According to MACE-MPA-0 (machine-learned potential), Ag_Pd (next to 1 Bi, 7 Pd and 3 Se) in Pd4BiSe in C2/m (1 in 16) has a substitution energy of 0.3 eV.
At the PET-OMat-S (machine-learned potential) level, Nb_Ti in TiGaAl in I41/amd (1 in 8) shows a substitution energy of 0.4 eV.